Computed values

FeNiB2 (P21/m), (010) surface, 7.5 Å film / PBEsol (remark: doubtful) / surface energy 3.30 J/m2
(11-20)-oriented GaAlB$_2$N$_4$ surface (P3m1, #156), 4.3 Å film / PET-MAD-S 1.6 (machine-learned potential) / surface energy 1.30 J/m2
(001)-oriented B31 NiSi surface, 8.3 Å film / PBE (remark: doubtful: it includes the strain energy of another functional's geometry) / surface energy 1.90 J/m2
(010)-oriented TiGeSi surface (Fdd2, #43), 4.3 Å film / r2SCAN / surface energy 1.61 J/m2
(11-20)-oriented 9R-ZnS surface (R3m, #160), 3.8 Å film / RPBE+U (remark: doubtful: it includes the strain energy of another functional's geometry) / surface energy 0.21 J/m2
(001)-oriented PtCu$_4$ surface (Immm, #71), 19.5 Å film / PBE (remark: doubtful: it includes the strain energy of another functional's geometry) / surface energy 2.03 J/m2
MnNbO4 (I-4m2), (100) surface, 3.9 Å film / PBE / surface energy 0.31 J/m2
InGa2Al2Sb5 (R3m), (11-20) surface, 8.8 Å film / PBEsol / surface energy 0.53 J/m2
(100)-oriented ordered GaSe$_{0.5}$S$_{0.5}$ surface (Pmn2$_1$, #31), 3.7 Å film / LDA (remark: doubtful: it includes the strain energy of another functional's geometry) / surface energy 0.38 J/m2
(001)-oriented Ru$_2$Rh surface (C2/c, #15), 6.4 Å film / PBE (remark: doubtful: it includes the strain energy of another functional's geometry) / surface energy 2.43 J/m2
(11-20)-oriented GaBAsSb surface (R3m, #160), 7.7 Å film / WC (remark: doubtful: it includes the strain energy of another functional's geometry) / surface energy 0.76 J/m2
(001)-oriented MnP-type RhGe surface, 13.0 Å film / PW91 (remark: doubtful: it includes the strain energy of another functional's geometry) / surface energy 1.55 J/m2